Calculated properties

* CoSi in Pnma, uniaxial [010] strain of +1%: GFN1-xTB (tight binding) (remark: doubtful: it relaxed to a cell whose proportions differ from the given one's by over 8%) softest optical mode frequency at q = 0 (negative if unstable) 117.0 1/cm
* Fe5Ni in P4/mmm, ε = +3% along [001], all other strain components zero: PET-OMat-S (machine-learned potential) (remark: not the ground state) softest optical mode frequency at q = 0 (negative if unstable) 70.72 1/cm
* In6GaAs3Sb4 in Cm: GGA-PBEsol softest optical mode frequency at q = 0 (negative if unstable) 32.36 1/cm
* Nb4Cu3 in P6/mmm: MACE-MPA-0 (machine-learned potential) softest optical mode frequency at q = 0 (negative if unstable) 85.80 1/cm
* InFeB2O6 in R-3, uniaxial [11-20] strain of -2%: r2SCAN meta-GGA (remark: not the ground state) softest optical mode frequency at q = 0 (negative if unstable) 174.1 1/cm
* Cd2Be3S3Se2 in R3m: PET-MAD-S 1.6 (machine-learned potential) softest optical mode frequency at q = 0 (negative if unstable) 30.42 1/cm
* ZrTi2SSe5 in P3m1: r2SCAN+rVV10 softest optical mode frequency at q = 0 (negative if unstable) 23.90 1/cm
* MnCo2AgN in P4/mmm: HSE06 hybrid DFT softest optical mode frequency at q = 0 (negative if unstable) 148.3 1/cm